α-quartz SiO2, Vac_{O}-P_{Si} associate, charge 0, spin 1/2, about C1 symmetry, nucleus: Si with 3 O at 1.64 Å, with the most spin / DD-PBE0 on HSE06 geometries (remark: the isotropic part lacks core polarization) / isotropic hyperfine constant a(²⁹Si) -1009 MHz / anisotropic part b of the silicon-29 hyperfine interaction (where A∥ = a + 2b) -42.4 MHz
reaction Mo(Cp)* → Mo(cyclo[CCHCHCHCH])* + H* on Si-terminated tetragonal MoSi2(112) / harmonic transition-state theory on r²SCAN+rVV10//rev-vdW-DF2 (remark: the same calculation in rev-vdW-DF2 missed its lab check on barriers) / log10(k_1/s⁻¹), forward step, T = 200 °C -9.4 / log10(k_1/s⁻¹), forward step, T = 300 °C -5.5 / log10(k_1/s⁻¹), forward step, T = 400 °C -2.8 / log10 of the reverse rate coefficient in s⁻¹ per surface site at 300 °C, for unit coverages of the reacting species -5.0
freestanding (010)-oriented monoclinic ZrO2 (P21/c) thin film with a thickness of 6 cation layers, with 1 HF taken up on each face per 27 Å² cell / r²SCAN+rVV10 (remark: not checked against measurements) / d_1,2 (cation layers numbered from the surface, mean of both surfaces) 2.619 Å / d_2,3 (cation layers numbered from the surface, mean of both surfaces) 2.626 Å / d_3,4 (cation layers numbered from the surface, mean of both surfaces) 2.614 Å
H-passivated Si(001)-(2×1) with rebonded SB step edges, reaction GeH2(g) + H* → GeH3* (insertion in a surface bond) at a surface Si atom that is rebonded to a step, 4.73 nm² cell / r²SCAN+rVV10 / interatomic distance of the newly created Ge-Si bond in the reaction product 2.37 Å / interatomic distance of the newly created Ge-H bond in the reaction product 1.53 Å
a-Nb2O5, reaction Nb-O + H2O → Nb-OH + H-O of one molecule with one Nb-O bond, at one 1.86 Å bond picked for a low transition state and for a low product, with the attacked Nb bonded to 5 O, and the leaving O to 2 Nb at an angle of 110° to the bond / PBE0-D3(BJ) on r²SCAN+rVV10 geometries (remark: barely checked against measurements; a learned potential made the glass; other bonds change too; probably about 0.2 eV too low, to judge by coupled cluster on molecules; the search is unsure in glasses with a metal; the attacked bond doesn't fully break) / barrier height from the molecule's lowest-energy configuration adjacent to the bond 0.76 eV
cubic GaAs, O_{As} center / DFT-r2SCAN / number of unpaired electrons in the +1 charge state 0.0 / number of unpaired electrons in the 0 charge state 1 / number of unpaired electrons in the -1 charge state 0.0 / O local moment for q = 0 (PAW sphere) 0.06 μ_B
gas-phase reaction GaCl2(NMe2) → GaCl(NMe2) + Cl / CCSD(T)//PBE0-D3(BJ) (remark: not checked against measurements) / reaction enthalpy for bond cleavage at 298 K 423.9 kJ mol⁻¹
low-density a-InGaZnO4 model with ρ = 4.75 g·cm⁻³, O atom (bonded to 2 In and 1 Ga; 3.18 Å from the defect) at interstitial H (charge -1; as a hydroxyl; nearest metals Zn at 2.3 Å, In at 2.6 Å, In at 2.7 Å, In at 2.8 Å and Ga at 2.9 Å) / LAK on r²SCAN geometries (remark: such values missed their lab check; a learned potential made the glass; metals trap two of the electrons, and in HSE06 such forms are almost never as stable as charge +1; includes a lasting rearrangement of the glass) / ¹⁷O C_Q 5.03 MHz
surface reaction CHNH_ads → CH_ads + NH_ads at the Co/Si-terminated (110) surface of CoSi2 / r²SCAN+rVV10//rev-vdW-DF2 (remark: the same calculation in rev-vdW-DF2 missed its lab check) / activation barrier relative to the adsorbed reactant 0.93 eV
pristine Ru(0001), reaction [C6H17N2Si]* + Ti(NMe2)4 → NMe2* + [C6H17N2Si]Ti(NMe2)3* (Ti(NMe2)4 = tetrakis(dimethylamido)titanium) at a full inhibitor layer of bis(dimethylamino)dimethylsilane (bound by SiMe2(NMe2)2 → SiC6H17N2* + ½ H2; 1.9 per nm²), 1.57 nm² cell / optB88-vdW//r²SCAN+rVV10 (remark: not checked against measurements; from a constrained structure, not a true saddle) / E_TS − E(separated reactants) 2.37 eV / transition-state energy relative to the adsorbed state 3.21 eV
the reaction HI* → H* + I* on Al-terminated θ-CuAl2(001) precovered with 13.7 O per nm², 1.46 nm² cell / r²SCAN+rVV10//rev-vdW-DF2 (remark: the same calculation in rev-vdW-DF2 missed its lab check on clean surfaces' barriers; the surface itself rearranges; the layer rearranges into a lower form than its reference; an adsorbed state may be short-lived; the layer has a lower arrangement that the search missed; the barrier may be far too high, as the path may not begin at the reactant's lowest pose; the saddle has no imaginary mode on a rigid slab; counts from the reactant's rearranged layer; the top may be too high, as its layer is in a higher form than the reactant's; may include a further rebuilding of the surface; the saddle is mainly another motion than the bond's breaking) / activation barrier relative to the adsorbed reactant 0.99 eV
aqueous [In(C3H4N2)(OH)(H2O)4]²⁺, octahedral, singlet, ligand bound by 1 ring N, protonated at ring N; ligand, in any protonation state: imidazole / B3LYP-D4/C-PCM with no outer waters / d(O–H) of the most positively charged hydrogen 0.972 Å / zero-point vibrational energy 483.1 kJ mol⁻¹ / indium coordination number (CN) 6